{"compound": "Sc2InAlN4", "space_group": "Pm", "method": "evGW@r²SCAN", "calculated direct gap E_g,dir [eV]": 3.387}
{"compound": "InYSe2", "space_group": "R3m", "method": "hybrid DFT (HSE06)", "volume per atom [A^3/atom]": 28.9}
{"compound": "MgHfIrAl", "space_group": "F-43m", "method": "PBEsol+D3(BJ)-ATM", "volume per atom [A^3/atom]": 15.7}
{"compound": "MgSr2Ba", "space_group": "P4/mmm", "method": "MACE-MPA-0 (machine-learned potential)", "remark": "without LO-TO splitting", "maximum zone-center phonon frequency (no LO-TO splitting) [cm⁻¹]": 152}
{"compound": "AlAgMg2S4", "space_group": "I-42m", "method": "PET-OMAD-S+D3(BJ) (machine-learned potential)", "K_0 [GPa]": 67}
{"compound": "CuIn2", "space_group": "Fm-3m", "method": "DFT-LDA", "heat of formation [eV atom⁻¹]": -0.06}
{"compound": "Pb3BaS4", "space_group": "Cmmm", "method": "PET-MAD-S 1.6 (machine-learned potential)", "remark": "without LO-TO splitting", "maximum zone-center phonon frequency (no LO-TO splitting) [cm⁻¹]": 249}
{"compound": "AlCsS2", "space_group": "C2/c", "system": "+2.4% strain applied along the [010] axis", "method": "rev-vdW-DF2", "volume per atom [A^3/atom]": 31.1}
{"compound": "Pt2SnHfSe8", "space_group": "P2/m", "method": "r²SCAN+rVV10", "hole effective mass (harmonic mean over directions) [mₑ]": 0.482}
{"compound": "Ga2PdAgTi2", "space_group": "P-6m2", "method": "DFT (r2SCAN)", "c-axis resistivity scaling figure of merit (ρ_0λ) [10⁻¹⁶ Ω m²]": 4.483}
{"compound": "FeSrN", "space_group": "P4/nmm", "method": "hybrid DFT (HSE06)", "DOS within ~0.2 eV of E_F [states/eV per atom]": 0.135, "spin polarization ratio near the Fermi energy [%]": 11.82, "max. atomic spin moment m_s [μB]": 3.066}
{"compound": "caesium tellurate", "space_group": "I-42m", "method": "r²SCAN+D3(BJ)-ATM", "calculated band gap [eV]": 3.79}
{"compound": "HgSnSe2", "space_group": "P63mc", "method": "r²SCAN+rVV10", "remark": "doubtful: the gap is so narrow that the bands may be inverted", "hole effective mass (harmonic mean over directions) [mₑ]": 0.853}
{"compound": "MoSiGe", "space_group": "P3212", "system": "pressure: 3 GPa", "method": "DFT (r2SCAN)", "remark": "doubtful: the gap is so narrow that the bands may be crossed or inverted", "calculated band gap [eV]": 0.12}
{"compound": "Mo3TiS5Te3", "space_group": "P3m1", "method": "DFT-LDA", "DOS within ~0.4 eV of E_F [states/eV per atom]": 0.296}
{"compound": "BaPd2Sn2", "space_group": "C2/m", "method": "DFT (r2SCAN)", "wavenumber of the lowest-lying optical phonon at the Brillouin zone centre (negative if imaginary) [cm⁻¹]": 49.64}